Calculated properties

1. thermal atomic layer deposition of Ru on Ru(0001) from RuOF<sub>4</sub> and SiH(CH<sub>3</sub>)<sub>3</sub>, with RuOF<sub>4</sub> dosed first, doses: 10 Pa for 2 s then 100 Pa for 10 s, with 5 s purges: a mean-field microkinetic model on optB88-vdW//rev-vdW-DF2 (worse than guessing on published processes) (remark: this model missed its lab check; some by-products' volatility is assumed; self-limited growth, with solid SiO2 favoured) net growth per cycle (GPC) of Ru at 400 °C 8.6 atoms/nm²
2. thermal ALD of RuSi on Ru/Si-terminated CsCl-type RuSi(110) from Ru(tmm)(CO)3, then SiH2I2, doses: 10 Pa for 2 s then 100 Pa for 10 s, with 5 s purges, tmm: trimethylenemethane: a mean-field microkinetic model on optB88-vdW//rev-vdW-DF2 (worse than guessing on published processes) (remark: this model missed its lab check; the model has no sink for the precursor's carbon, so any that stays limits growth; no growth of RuSi, with solid C favoured; that may be false, as this functional puts deposition too far uphill) net growth per cycle (GPC) of Ru at 200 °C 0.00 atoms/nm², net growth per cycle (GPC) of Si at 200 °C 0.00 atoms/nm², net growth per cycle (GPC) of Ru at 300 °C 0.0097 atoms/nm², net growth per cycle (GPC) of Si at 300 °C 0.015 atoms/nm², net growth per cycle (GPC) of Ru at 400 °C 0.031 atoms/nm², net growth per cycle (GPC) of Si at 400 °C 0.046 atoms/nm²